RPBE gives the C54 TiSi2(001) / 4 atomic planes of bcc W(110) / C54 TiSi2(001) junction (in bottom-up order, commensurate supercell of 4:11:4 surface cells, at most 2.2% strain, close-packed directions of adjacent crystals misoriented by 13° then 13°, a shortest and c longest) (remark: the same calculation in r2SCAN missed its lab check; an idealized interface) a work of adhesion of the interface between W and the upper TiSi2 of 3.70 J/m^2.

DFT (r2SCAN) gives a slab of Ta-terminated rocksalt TaN(111) (3 atomic layers) sandwiched between two C11b MoSi2(110) electrodes (films in order from the bottom, supercell of 3/7/3 surface cells, strained ≤ 3.3% to match, close-packed rows of each film at 19° then 19° to those of the film below) (remark: this method missed its lab check; an idealized interface) a W_ad between TaN and the overlying MoSi2 of 4.85 J/m^2.

DFT (r2SCAN) gives the fcc copper (111) junction with a 4-atomic-plane hcp rhenium (0001) liner (bottom/middle/top, surface cell ratio 16:13:16, ε_max = 1.1%, in-plane rotation of close-packed rows between adjacent crystals 14° (lower interface), 14° (upper interface), leads co-oriented) (remark: this method missed its lab check; an idealized interface) a Dupré work of adhesion of the Re/upper Cu interface of 3.29 J/m^2.

RPBE gives the fcc Cu(111) / fcc Rh(111) interface (lowest-energy of 3 small configurations, bottom to top, 13:12 surface-cell matching, strain up to 1.1%, close-packed rows rotated 16° between crystals, ~25% of atoms randomly swapped between the two interface planes) (remark: the same calculation in r2SCAN missed its lab check; the mixing is imposed, and needn't be stable) a work of adhesion between Cu (bottom) and Rh (top), including the demixing energy of 2.33 J/m^2.

DFT-PBEsol predicts that the fcc Cu(111)/bcc Ta(110)/fcc Cu(111) sandwich with 4 atomic layers of Ta (bottom-to-top order, 14:10:14 commensurate interface supercell (surface cells per layer), max. strain 2.1%, layer-to-layer twist of close-packed rows 9°, then 9°, top electrode twinned with respect to the bottom one) (remark: the same calculation in r2SCAN missed its lab check; an idealized interface) has a Dupré work of adhesion of the Ta/upper Cu interface of 3.61 J/m^2.

DFT (r2SCAN) predicts that the fcc Cu(111) / hcp Ru(0001) junction (listed from the bottom up, matched at 13:12 surface cells, strained by up to 1.4%, each crystal's close-packed rows turned from the last one's by 16°) (remark: this method missed its lab check; an idealized interface) has a W_ad (Ru on Cu) of 3.33 J/m^2.

DFT (r2SCAN) predicts that the coincidence interface of C54 TiSi2(001) with Ta-terminated WC-type TaN(0001) (matched at 7:19 surface cells, rotated by 4.2°, TaN strained by -1.2% and -1.8%, with a the shortest axis and c the longest) (remark: this method missed its lab check; an idealized interface) has an adhesion energy of 4.22 J/m^2.

RPBE predicts that the fcc Au(111) / fcc Rh(111) interface (layers listed bottom to top, 13:16 commensurate supercell, up to 1.1% strain, close-packed directions misaligned by 14° between successive crystals) (remark: the same calculation in r2SCAN missed its lab check; an idealized interface) has a W_ad (Rh on Au) of 1.73 J/m^2.